Calculated properties

| crystal | case | theory | remark | result |
|---|---|---|---|---|
| B-for-Si substitution near the HfO2/Si(001) interface | 0.0 Å into amorphous HfO2 from interface 1, the upper Si(001) face against HfO2 | TASK | one site in one model; includes a wider rearrangement of the stack; the same calculation in HSE06 missed its lab check | (+1/-1) charge transition level above the Si VBM 0.35 eV |
| interstitial H near the interface of SiO2 on Si(001) under 1.5% biaxial compression | 5.7 Å into the amorphous SiO2 from interface 1, bonded to 1 O at charge +1, bonded to 1 Si at charge -1 | TASK | one site in one model; one charge is only metastable; its depth differs with its charge; the same calculation in HSE06 missed its lab check | (0/-1) charge transition level above the Si VBM -0.10 eV |
| N-for-Si substitution near the Si2N2O/Si(001) interface | 3.9 Å from interface 1 on the Si side | TASK | one site in one model; the same calculation in HSE06 missed its lab check | (0/-1) charge transition level above the Si VBM 0.59 eV |
| Si-site N complexed with H in the vicinity of the Si(001)–Si3N4 interface | 9.0 Å from interface 2 on the Si side | TASK | one site in one model; one charge is only metastable; the passivant doesn't stay bonded at the defect; the same calculation in HSE06 missed its lab check | (+1/0) charge transition level above the Si VBM -0.80 eV |
| interstitial H near the interfaces of HfO2 on an interfacial SiO2 layer on Si(110) | 1.2 Å into the Si from interface 1, the upper (110) face of Si against SiO2, bonded to 1 O at charge +1, bonded to 1 Si at charge -1 | HISS | one site in one model; its depth differs with its charge; the same calculation in HSE06 missed its lab check | (+1/-1) charge transition level above the Si VBM 1.10 eV |
| C_i close to the Si(001)–Si4O5N2 boundary | 0.7 Å into the Si from interface 2, bonded to 1 H + 3 Si at charge +2, bonded to 3 Si at charge -2 | r2SCAN | one site in one model; one charge is only metastable; includes a wider rearrangement of the stack; its rebonding leaves an atom further out short of a bond; the same calculation in HSE06 missed its lab check | (0/-1) charge transition level above the Si VBM 1.04 eV |
| interstitial O near the interface of Al2O3 on Si(001) | 0.5 Å into the amorphous Al2O3 from interface 2, the lower (001) face of Si against Al2O3, bonded to 2 Si at charge 0, bonded to 3 Al at charge -2 | r2SCAN | one site in one model; includes a wider rearrangement of the stack; the defect moves or rebonds away from this site; not converged with the cell's size; its depth differs with its charge; the same calculation in HSE06 missed its lab check | (0/-2) charge transition level above the Si VBM 0.31 eV |
| interstitial H near the interfaces of ZrO2 on an interfacial SiO2 layer on Si(001) | interface 2 (first one between SiO2 and ZrO2), 2.1 Å into a-SiO2, bonded to 1 O (charge +1) or 1 Zr (charge -1) | HSE06 | one site in one model; one charge is only metastable; this method missed its lab check | (0/-1) charge transition level above the Si VBM -1.61 eV; E_CBM(Si) − ε(0/-1) 2.73 eV; thermodynamic charge-state transition energy (0/-1) measured from the valence band top of amorphous SiO2 2.03 eV; CTL (0/-1) depth below the a-SiO2 CBM 5.44 eV; thermodynamic charge-state transition energy (0/-1) measured from the valence band top of amorphous ZrO2 1.49 eV; CTL (0/-1) depth below the a-ZrO2 CBM 3.58 eV |
| a Si vacancy near the interface of pseudomorphic Si on Si0.75Ge0.25(001) | 2.1 Å into the Si0.75Ge0.25 from interface 1, at a site bonded to 4 Si | HSE06 | one site in one model; a nearby site is lower; a lower state of another sort isn't counted; this method missed its lab check | (0/-1) charge transition level above the Si VBM 0.64 eV; E_CBM(Si) − ε(0/-1) 0.34 eV; E(-1/-2) − E_V, with E_V of Si0.75Ge0.25 0.60 eV; trap depth below the Si0.75Ge0.25 conduction band edge, -1/-2 transition 0.40 eV; (-1/-2) charge transition level above the Si VBM 0.77 eV; E_CBM(Si) − ε(-1/-2) 0.21 eV |
| O vacancy near an interface of the Al2O3/SiO2/Si(001) stack | interface no. 4, lower (001) face of Si/amorphous SiO2, 1.4 Å from the interface into the SiO2, site coordinated by 2 Si | HISS | one site in one model; includes a wider rearrangement of the stack; the same calculation in HSE06 missed its lab check | (+2/0) charge transition level above the Si VBM 0.09 eV |